Computed values

r2SCAN on r2SCAN+rVV10 geometries run on hydroxylated wurtzite ZnO(10-10), with 3.0 terminal OH, 3.0 bridging OH and 3.0 H2O per nm², N atom (in C4H12NSi; bonded to 2 C and Si) of the adsorbed product of the step O-H* + SiH2(NEt2)2 → O-SiH2(NEt2)* + HNEt2, coverage 0.75 per nm² (remark: the product may have lower forms) finished: Bader charge of N (ground state) = -1.57 e, Bader charge of N (with the core hole, counting its charge) = -1.34 e, adsorbate's gain of Bader electrons with the core hole (which overstates the charge transfer) = 0.12
r2SCAN+rVV10 run on polar o-Hf0.5Zr0.5O2(001) (space group Pca2_1) between TaC(001) electrodes in short circuit, 8 cation planes thick, ordered alloy, rock-salt TaC strained to fit the film, abrupt single-domain model, polarization counted from cubic fluorite, at the interface that the polarization points toward (remark: not checked against measurements; the electrode is strained by up to 5.3%) finished: areal density of contacts from the film's Hf to the electrode's Ta = 15.1 per nm², shortest length of contacts from the film's Hf to the electrode's Ta = 3.19 Å, mean length of contacts from the film's Hf to the electrode's Ta = 3.52 Å
harmonic transition-state theory on r2SCAN+rVV10//rev-vdW-DF2 run on reaction Si3H8* → SiH3SiH2* + SiH3* on Si-terminated C54-TiSi2(111) precovered with 3.9 (Cp) per nm², slab area 1.82 × 10⁻¹⁴ cm² per cell (remark: the same calculation in rev-vdW-DF2 missed its lab check on clean surfaces' barriers; it may split as it lands; the layer has a lower arrangement that the search missed; the saddle has no imaginary mode on a rigid slab; the layer rearranges into a higher form than its reference, and a lower one may exist; DFT didn't follow the whole path) finished: log10 of the forward rate constant in s⁻¹ (200 °C) = -16.7, log10 of the forward rate constant in s⁻¹ (300 °C) = -12.1, log10 of the forward rate constant in s⁻¹ (400 °C) = -8.9
r²SCAN run on C dangling bond with three Si back-bonds and added SH near the SiO2 interface on the polar faces of 4H-SiC, 1.0 Å deep in 4H-SiC, interface 2, C-face (000-1) 4H-SiC/SiO2 (remark: one site in one model; shallow levels aren't counted; a lower structure may be missing; its depth differs with its charge) finished: stable charge across the gap of 4H-SiC = 0.00 e
LAK on r2SCAN geometries run on a-In–Ga–Zn–O with cation ratio In:Ga:Zn = 2:1:3, Zn atom (bonded to 4 O; 2.66 Å from the defect) at interstitial H (charge +1; as a hydroxyl; nearest metals Ga at 2.4 Å, Zn at 2.6 Å, Zn at 2.7 Å, In at 2.7 Å and Ga at 3.0 Å) (remark: such values missed their lab check; a learned potential made the glass) finished: quadrupole coupling C_Q of ⁶⁷Zn = -22.5 MHz
r²SCAN run on β-Ga2O3 (No. 12), gallium-site iridium, charge 0, on the Ga site with 6 O at 1.94 to 2.07 Å, atom: Ga with 6 O at 1.93 to 2.06 Å, 3.1 Å from the defect finished: Bader charge of Ga (ground state) = 1.99 e, change in the Bader charge of Ga (from the perfect crystal) = -0.01 e
r2SCAN+rVV10 run on Hf0.5Zr0.5O2:(Mg,Ta) in the polar Pca2₁ phase, on 3.12% and 6.25% of cation sites respectively, cell and ions relaxed to zero stress, single Zr15Hf14Ta2MgO64 SQS cell, single-domain state, 1 along the long axis, 3 along P measured from the fluorite phase (remark: not checked against measurements) finished: elastic constant C11 = 380 GPa, elastic constant C22 = 397 GPa, elastic constant C33 = 386 GPa, elastic constant C23 = 127 GPa, elastic constant C13 = 109 GPa, elastic constant C12 = 146 GPa
ωB97X-D3(BJ) run on the gas-phase protolysis Ga(C2H5)2(NH2) + NH3 → Ga(C2H5)(NH2)2 + C2H6 finished: Ga-N distance (new bond in the first product) = 1.82 Å, Ga-N Mayer bond order (new bond in the first product) = 1.16, Hirshfeld charge on the Ga in the first product = 0.52 e, H-C distance (new bond in the second product) = 1.10 Å, H-C Mayer bond order (new bond in the second product) = 0.98
rev-vdW-DF2 run on (101) surface of α-cristobalite SiO2 with 4.9 Q³ silanols/nm², band of the antisymmetric deformation of CH3 bonded to N (12 modes per cell) at the reacting site after the step Ge-O-H* + Hf(NMe2)4 → Ge-O-Hf(NMe2)3* + HNMe2 (earlier: GeCl4 binds at O-H and loses Cl as HCl, then H2O replaces the grafted group's Cl with OH, releasing HCl (three times)), computational cell 1.6 nm² in area (remark: such values missed their lab check in r2SCAN+rVV10; the product may have lower forms) finished: harmonic wavenumber (intensity-weighted mean) = 1436 cm-1
r2SCAN+rVV10 run on (111)-oriented CdF2 surface, reaction Cd(NMe2)* + F* + HNMe2(g) → Cd(NMe2)2* + HF(g) at a top Cd atom (originally bonded to 7 F), periodic surface cell, 1.50 nm² in area (remark: not checked against measurements; a state may be metastable) finished: reaction energy of the ligand's uptake = 1.14 eV
rev-vdW-DF2 run on bare Rh(111) substrate, ordered monolayer of the phosphonic acid C7H9O3P (R-PO(OH)2 → RPO3H* + ½ H2, R = benzyl), molecules packed at 4.02 per nm², 2 to a cell (remark: this kind of calculation missed its lab check) finished: monolayer thickness (from the uncoated surface's top atom to the molecules', not counting H) = 7.8 Å
r²SCAN run on F on O's site in amorphous In-Ga-Zn oxide (In:Ga:Zn = 1:1:4), at an O site originally bonded to Ga at 1.84 Å, Zn at 1.99 Å, In at 2.18 Å, Zn at 2.25 Å (remark: a learned potential made the glass; not checked against measurements; one site in one model) finished: Fermi level, counted upwards from the conduction band minimum, at which the ion takes two electrons and parts into a neutral O vacancy and a distant ion (charge +1) = 0.68 eV
DD-PBE0 run on interstitial H in amorphous In-Ge-O with an In/Ge atomic ratio of 5/1, S3 (155-atom structural model) (remark: a learned potential made the glass; not checked against measurements) finished: transition level below conduction band (+1/-1, between each charge's most stable site, counting only the hydride at -1) = -0.78 eV, transition level below conduction band (+1/-1, between each charge's most stable site) = -0.37 eV
r2SCAN with HSE06 band edges run on Dy2O3 (Ia-3), Sn on Dy's site, on the 8a site with 6 O neighbours at a mean 2.28 Å, in the growth that favours it most, with chemical potentials relative to the elements of 0 eV for Sn and -4.95 eV for Dy (remark: the guest's 4f shell is frozen; not checked against measurements) finished: formation energy with Fermi level at valence band top (charge 0) = 1.77 eV, formation energy with Fermi level in mid gap = 0.11 eV
PBE0-D3(BJ)//ωB97X-D3(BJ) run on gas-phase protolysis Ru(CH3)Cp(CO)2 + CH3CH2OH → Ru(CH3CH2O)Cp(CO)2 + CH4 (remark: the same calculation in ωB97M-V missed its lab check on activation energies) finished: activation enthalpy at 298 K (from separated reactants, singlet path) = 195.1 kJ/mol
r²SCAN run on BAs (No. 216), (001)[100] shear loading, all other σij = 0 (remark: not checked against measurements) finished: engineering shear strain at the peak stress = 37.2 %
DD-r2SCAN run on GaAs, defect pair of arsenic-site nitrogen and a vacancy on the arsenic sublattice, overall spin moment 0 μB when the defect charge is +3, 1 μB when it is +2 (remark: one charge is never the lowest (negative U); such barriers missed their lab check, and real ones can be far lower) finished: classical capture barrier from the configuration-coordinate curves (hole capture at charge +2) = 0.03 eV, Marcus capture barrier (hole capture at charge +2) = 0.02 eV
RPBE on rescaled r2SCAN geometries run on ScAl (No. 221), free-standing [110] nanowire (d = 0.64 nm), 8 atoms/cell, cell formula Al4Sc4 (remark: not checked against measurements) finished: excess energy over the bulk crystal (0 K) = 1.061 eV/atom, excess energy per nominal surface area (0 K) = 1.39 J/m²
r2SCAN-D4//ωB97X-D3(BJ) run on gas-phase reaction AlHF2 + AlH3 ⟶ 2 AlH2F (remark: not checked against measurements) finished: reaction enthalpy at 298 K = -2.5 kJ/mol
dielectric-dependent r2SCAN hybrid on r2SCAN geometries run on SiC (P63mc), interstitial O at the threading edge (a-type) dislocation, 4H polytype, Burgers vector 1/3⟨11-20⟩, line along [0001], glide plane (1-100), lowest core structure found, one defect per 10.1 Å of line (remark: the same calculation in r2SCAN missed its lab check in Si; the clean core has a lower form, which was corrected for; may not be converged with the cell's size; a better reconstructed core would probably bind less) finished: binding energy to the dislocation (positive if they attract, Fermi level at mid-gap, charge +1 at the core and 0 in the bulk) = 6.75 eV
LAK on r2SCAN geometries run on amorphous Ga-Zn-O with Ga:Zn = 5:1, Ga atom (bonded to 4 O; 3.42 Å from the defect) at an O vacancy (charge 0; the missing O was bonded to 3 Ga; nearest metals Ga at 1.5 Å, Ga at 1.6 Å, Ga at 2.3 Å, Ga at 3.4 Å and Ga at 3.4 Å) (remark: such values missed their lab check; a learned potential made the glass) finished: quadrupole coupling C_Q of ⁷¹Ga = 16.5 MHz
DFT-LDA run on antipolar orthorhombic (Pbca) Hf0.5Zr0.5O2 with Ba on 3.12% of the cation sites and compensating vacancies on 1.56% of the O sites, clamped to the polar phase's (001) plane at 0% biaxial strain, in its own lowest orientation, one quasi-random Zr16Hf15BaO63 cell (remark: not checked against measurements) finished: shortest edge of the pseudocubic cell = 4.999 Å, middle edge of the pseudocubic cell = 5.036 Å, longest edge of the pseudocubic cell = 5.217 Å
rev-vdW-DF2 run on bare Ge(100), with buckled dimers (p(2×2)), band of the Mo-O stretch of O bonded to Mo (one mode per cell) at the reacting site after the step MoO2Cl* → MoO2* + Cl* (earlier: MoO2Cl2 dissociates at its bond to Cl), 1.3 nm² cell (remark: the product may have lower forms) finished: harmonic wavenumber = 916 cm-1
DD-RSH-CAM run on tetragonal PbTiO3 (No. 99), oxygen-site bromine, at the 1b Wyckoff position with 1 Ti nearest neighbours, average distance 1.76 Å (remark: a further charge may be stable; this method missed its lab check) finished: highest stable charge = 1 e, lowest stable charge = 0.00 e